DFT results

Task: estimate the r2SCAN+rVV10 result for MgGe2HfO5 (space group P3m1).
Answer: electron band mass 0.67 mₑ

Task: estimate the r2SCAN+D3(BJ) result for trigonal elemental selenium (remark: doubtful: it relaxed to a cell whose proportions differ from the given one's by over 8%).
Answer: electron band mass 0.22 mₑ

Q: What does GGA-PBEsol give for LiNaAsPN4 (space group I-4)?
A: The electron band mass is 0.52 mₑ.

Q: What does GGA-PBE give for B3NP2 (space group Imm2) (+3% (100) biaxial strain) (remark: doubtful)?
A: The electron band mass is 0.37 mₑ.

Task: estimate the GGA-PBEsol result for ordered Mg0.25Zn0.75O (space group Cc).
Answer: electron band mass 0.20 mₑ

Task: estimate the GGA-PBE result for V2NbTaO10 (space group Pm) (remark: doubtful).
Answer: electron band mass 1.59 mₑ

Task: estimate the mBJ result for AlIn2N3 (space group Immm) (constrained to the Sc2AlN3 lattice).
Answer: electron band mass 0.23 mₑ

Task: estimate the r²SCAN result for BiCuF4 (space group R-3m) (under an applied pressure of 7.5 GPa).
Answer: electron band mass 1.08 mₑ

Task: estimate the PBE+D3(BJ) result for SnMgO2 (space group P4mm) (under an applied pressure of 6 GPa) (remark: doubtful).
Answer: electron band mass 0.57 mₑ

Task: estimate the GFN1-xTB (tight binding) result for W3MoS8 (space group P-6m2) (+0.75% biaxial strain in the (0001) plane).
Answer: electron band mass 0.85 mₑ

Task: estimate the GGA-PBE result for wurtzite GaN (space group P63mc) (+0.75% biaxial strain in the (0001) plane).
Answer: electron band mass 0.15 mₑ
Experiment gives unstrained GaN (P63mc) an electron mass of 0.2 m_e.

Q: What does GGA-PBE give for ordered Sc0.75Al0.25N (space group Pm) (+3% strain along [100], no Poisson relaxation)?
A: The electron band mass is 0.75 mₑ.

Task: estimate the GGA-PBEsol result for ordered Sn0.25Ge0.75O2 (space group Immm) (+1.6% strain along [010], no Poisson relaxation).
Answer: electron band mass 0.20 mₑ

Q: What does GGA-PBEsol give for ScLuSi2O7 (space group C2)?
A: The electron band mass is 2.08 mₑ.

Q: What does GGA-PBE give for GaBP2 (space group R3m)?
A: The electron band mass is 0.32 mₑ.

Task: estimate the GGA-PBEsol result for NaLiS2 (space group P3m1) (+0.5% biaxial strain in the (0001) plane) (remark: doubtful: the differences between the cells may be largely numerical noise or rounding).
Answer: electron band mass 0.52 mₑ

Q: What does GGA-PBE give for Hf2SrBaO6 (space group P4/mmm) ([110] axis strained uniaxially by +1%) (remark: doubtful: the cells may differ in a second way, such as a distortion that only some of them made, so their differences needn't come from the stated change)?
A: The electron band mass is 0.50 mₑ.

Q: What does GLLB-SC give for Zn6Se5Te (space group R3)?
A: The electron band mass is 0.13 mₑ.

Task: estimate the GGA-PBEsol result for indium gallium zinc oxide (space group R3m) ([0001] axis strained uniaxially by -1.2%) (remark: doubtful: the differences between the cells may be largely numerical noise or rounding).
Answer: electron band mass 0.19 mₑ
Experiment gives unstrained InGaZnO4 (amorphous) an electron mass of 0.34 m_e.

Q: What does GGA-PBEsol give for Al2ScYO6 (space group P21/c) (under an applied pressure of 7.5 GPa)?
A: The electron band mass is 0.47 mₑ.

Task: estimate the GGA-PBEsol result for LiGe3P3 (space group Pmc21).
Answer: electron band mass 0.38 mₑ

Task: estimate the GGA-PBEsol result for fluorite calcium difluoride (+1% biaxial strain parallel to (001), zero out-of-plane strain).
Answer: electron band mass 0.54 mₑ

Q: What does SCAN give for vacancy-ordered double perovskite cesium hexachloroplatinate(IV) ([111] axis strained uniaxially by -0.5%)?
A: The electron band mass is 0.86 mₑ.

Task: estimate the GFN1-xTB (tight binding) result for Ag2BrI (space group C2/m) (+3.6% shear strain between [010] and [100]).
Answer: electron band mass 0.42 mₑ